Computed values

Cu4Hf3Si2 [P-62m, #189] by r2SCAN → C11 255 GPa, C12 96.7 GPa, C13 123 GPa, C33 251 GPa, C44 124 GPa
Ir2LaGe2 [P4/nmm, #129] by r2SCAN → unscreened Drude plasma energy 3.82 eV, smallest principal Drude plasma energy ħω_p 1.99 eV, lowest plasmon excitation energy 16.28 eV, opaque-surface solar absorptance α_sol 45 %, daylight transmittance of a 10 nm film 29 %, hyperbolic bandwidth 0.00 eV
Ir4La3Ge4 [Immm, #71] by r2SCAN → average interband contribution to Im(ε) in the 800–2500 nm range 31
C3H4N8O4 [P-1, #2] by r2SCAN+rVV10 shifted to the HSE06 gap → E_onset (direct absorption, α = 1/μm) 4.41 eV, calculated absorption onset relative to the band gap 0.12 eV, E_onset (direct absorption, α = 10/μm) 4.52 eV, direct contribution to the absorption coefficient at 589 nm 0.00 per μm, ideal solar cell efficiency η (thickness L = 0.5 μm, direct absorption) 0.0 %
GdAsTe [Pnma] by r2SCAN+rVV10 → C11 123 GPa, C12 53.6 GPa, C13 38.1 GPa, C22 130 GPa, C23 36.3 GPa, C33 122 GPa
AlIrRhZr [F-43m, #216] by r2SCAN → formation enthalpy -1.00 eV per atom
EuBrCl [Pnma, #62] by r2SCAN+rVV10 → number of 5d electrons per europium atom in filled states 1.0, number of 4f electrons per europium atom in filled states 7.0, Eu 4f-band center vs. VBM (occupied states) -0.09 eV, number of 4p electrons per bromine atom in filled states 5.4, Br 4p-band center vs. VBM (occupied states) -4.63 eV, number of 3p electrons per chlorine atom in filled states 5.4
Zn2AgPd9 [P4/mmm, #123] by r2SCAN → R at λ = 450 nm 62 %, R at λ = 550 nm 63 %, R at λ = 633 nm 65 %, R at λ = 650 nm 65 %